Task: estimate the PBE0-D3(BJ) result for the gas-phase reaction Ti(NEtMe)(OMe)3 → TiH(OMe)3 + MeN=CHMe (remark: not checked against measurements).
Answer: one-step activation enthalpy at 298 K 181.0 kJ mol⁻¹ and single-step entropy of the transition state relative to the reactants at 298 K and 1 bar -23 J/(mol K)